Formula, Symmetry, System, Theory, Remark, Result, observed
KLaHfNbO6, F-43m, at 3 GPa, DFT-PBEsol, -, length of lattice vector a 8.053 angstrom; mass density 6.938 g/cm3; mean nearest-neighbor separation 2.163 angstrom; shortest Hf nearest-neighbour distance 2.041 angstrom; longest Hf bond length in the first coordination shell 2.041 angstrom; (V − V_0)/V_0 -1.514 %, -
barium zirconium titanium oxide (Ba2ZrTiO6), No. 25, +1% (001) biaxial strain, DFT (LDA), -, calculated smallest direct gap 2.563 eV, -
tantalum germanide (TaGe2), No. 180, +2.25% (0001) biaxial strain, DFT-PBEsol, -, out-of-plane strain normal to (0001) -0.744 %, -
tantalum molybdenum carbide (TaMoC2), No. 164, -, revTPSS, -, atomic volume 11.0 Å³/atom, -
titanium hafnium germanide (TiHfGe2), No. 187, -, DFT-PBE, -, E_form -0.38 eV per atom, -
Li2NbSbO6, No. 146, -, AM05, doubtful: it includes the strain energy of another functional's geometry, E_form -2.03 eV per atom, -
Hf4CN3, Cmmm, "+3% biaxial strain in the (100) plane, other dimensions held", TPSS, -, N(E) within ~0.2 eV of E_F 0.267 states/eV per atom, -
HfSnTe2Se2, C2, -, DFT-r2SCAN, -, E_form -0.57 eV per atom, -
B2 MnZn, Pm-3m, +1.6% biaxial strain in the (001) plane, optB88-vdW, -, N(E) within ~0.4 eV of E_F 0.683 states/eV per atom; maximum spin magnetic moment on a single atom 3.278 μB, "unstrained Mn0.50Zn0.50 (alloy, β1, CsCl type, Pm-3m): ordered moment 3.4 μB (for Mn, canted, total Mn moment, neutron diffraction)"
YZn3PAs2, No. 187, +0.75% (11-20) biaxial strain, PET-OMAD-S (machine-learned potential), -, "E_strained − E_unstrained 0.916 meV atom⁻¹; average in-plane normal stress (+ tensile, − compressive) 0.770 GPa", -
CsCl-type CoSi, No. 221, -, DFT-r2SCAN, -, E_form -0.35 eV per atom, CoSi (P213): formation enthalpy -100.4 kJ/mol (298 K)
CaMn2Pb2, I4/mmm, spins alternating (001) planes, r2SCAN+rVV10, doubtful: it includes the strain energy of another functional's geometry, ΔE vs. FM start -9.64 meV per Mn atom, -
rhenium arsenide (Re5As4), No. 87, -, PET-OMAD-S (machine-learned potential), -, atomic volume 16.6 Å³/atom, -
barium zirconium tin oxide (Ba2ZrSnO6), No. 225, 6 GPa, DFT-PBEsol, -, atomic volume 13.8 Å³/atom, -
Ga4C, Pm-3m, -, MS2, -, N(E) within ~0.2 eV of E_F 0.439 states/eV per atom; relative energy vs. the P-43m polymorph 149.6 meV atom⁻¹, -
copper lead phosphide (CuPbP2), No. 122, -, DFT-PBEsol, -, N(E) within ~0.2 eV of E_F 0.507 states/eV per atom, -